DFT results

Compound & Case & Functional & Remark & Optical permittivity perpendicular to c & Optical permittivity along c \\
\hline
wurtzite AlN alloyed with Zn and W at 12.5% and 4.17% of the cation sites, respectively & unstressed, disorder represented by a single Al$_{40}$Zn$_{6}$W$_{2}$N$_{48}$ quasirandom cell & GGA-PBEsol & the same calculation in r2SCAN+rVV10 missed its lab check & 5.20 & 5.68 \\
cation-deficient wurtzite GaN with 6.25% of cation sites vacant to compensate Zr on 18.8% of cation sites & unstressed, disorder represented by a single Ga$_{36}$Zr$_{9}$N$_{48}$ quasirandom cell & LDA & the same calculation in r2SCAN+rVV10 missed its lab check & 6.27 & 6.47 \\
wurtzite AlN with Zn on 16.7% of the cation sites and Ti on 16.7% of the cation sites & (0001) film at +1% biaxial strain, one quasi-random Al32Zn8Ti8N48 cell & GGA-PBEsol & the same calculation in r2SCAN+rVV10 missed its lab check & 5.81 & 6.21 \\
wurtzite Al0.67Sc0.33N with Zn on 2.08% of the cation sites and Hf on 2.08% of the cation sites & stress-free, one quasi-random Al30Sc16HfZnN48 cell & r²SCAN & the same calculation in r2SCAN+rVV10 missed its lab check & 5.04 & 5.30 \\
wurtzite Al$_{0.75}$Sc$_{0.25}$N co-doped with Mg on 4.17% of cation sites and O on 4.17% of anion sites & unstressed, disorder represented by a single Al$_{34}$Sc$_{12}$Mg$_{2}$N$_{46}$O$_{2}$ quasirandom cell & r²SCAN & the same calculation in r2SCAN+rVV10 missed its lab check & 4.73 & 4.91 \\
layer-ordered wurtzite AlN with La on 8.33% of cation sites, filling one basal plane after the next adjacent one & Al$_{44}$La$_{4}$N$_{48}$ cell at its equilibrium lattice parameters & r²SCAN+rVV10 & this method missed its lab check & 4.79 & 4.79 \\
wurtzite Al0.75Sc0.25N with In on 8.33% of the cation sites & stress-free, one quasi-random Al32Sc12In4N48 cell & r²SCAN+rVV10 & this method missed its lab check & 4.97 & 5.19 \\
wurtzite AlN alloyed with Sr and Si at 8.33% and 8.33% of the cation sites, respectively & unstressed, disorder represented by a single Al$_{40}$Sr$_{4}$Si$_{4}$N$_{48}$ quasirandom cell & HSE & the same calculation in r2SCAN+rVV10 missed its lab check & 4.34 & 4.49 \\
wurtzite AlN alloyed with B and Gd at 16.7% and 16.7% of the cation sites, respectively & unstressed, disorder represented by a single Al$_{32}$B$_{8}$Gd$_{8}$N$_{48}$ quasirandom cell & GGA-PBEsol & the same calculation in r2SCAN+rVV10 missed its lab check & 5.58 & 5.64 \\
wurtzite AlN alloyed with Mg and Hf at 16.7% and 16.7% of the cation sites, respectively & unstressed, disorder represented by a single Al$_{32}$Mg$_{8}$Hf$_{8}$N$_{48}$ quasirandom cell & HSE & the same calculation in r2SCAN+rVV10 missed its lab check & 4.60 & 4.83 \\
wurtzite AlN alloyed with Sc at 33.3% of the cation sites & (0001)-oriented film at 0% biaxial strain, single Al$_{32}$Sc$_{16}$N$_{48}$ special quasirandom structure & GGA-PBEsol & the same calculation in r2SCAN+rVV10 missed its lab check & 5.40 & 5.72 \\
wurtzite AlN co-doped with Hf on 8.33% of cation sites and C on 8.33% of anion sites & unstressed, disorder represented by a single Al$_{44}$Hf$_{4}$C$_{4}$N$_{44}$ quasirandom cell & GGA-PBEsol & the same calculation in r2SCAN+rVV10 missed its lab check & 5.09 & 5.50 \\
cation-deficient wurtzite AlN with 2.08% of cation sites vacant to compensate Hf on 6.25% of cation sites & (0001)-oriented film at +2% biaxial strain, single Al$_{44}$Hf$_{3}$N$_{48}$ special quasirandom structure & r²SCAN & the same calculation in r2SCAN+rVV10 missed its lab check & 4.43 & 4.60 \\
wurtzite GaN alloyed with B at 4.17% of the cation sites & (0001)-oriented film at -1% biaxial strain, single Ga$_{46}$B$_{2}$N$_{48}$ special quasirandom structure & LDA & the same calculation in r2SCAN+rVV10 missed its lab check & 5.56 & 5.83 \\
wurtzite AlN alloyed with Zn and Ti at 8.33% and 8.33% of the cation sites, respectively & (0001)-oriented film at +3% biaxial strain, single Al$_{40}$Zn$_{4}$Ti$_{4}$N$_{48}$ special quasirandom structure & r²SCAN+rVV10 & this method missed its lab check & 4.79 & 5.16 \\
wurtzite GaN alloyed with Sc at 25% of the cation sites & (0001)-oriented film at +2% biaxial strain, single Ga$_{36}$Sc$_{12}$N$_{48}$ special quasirandom structure & r²SCAN+rVV10 & this method missed its lab check & 5.79 & 5.90 \\